Simulation summary

| Compound | Space group | Case | Functional | Result |
|---|---|---|---|---|
| trigonal Se₃S | P3₁, #144 | As_S center, 1 in 9 | r2SCAN+D3(BJ) | computed widest DOS gap near the Fermi level E_F 0.739 eV; computed ε(lowest unoccupied) − ε(highest occupied) 0.000 eV |
| Ga3SbAs2 | P3m1 | - | DFT-PBEsol | a-axis length 4.114 Å; unit-cell parameter c 20.15 Å |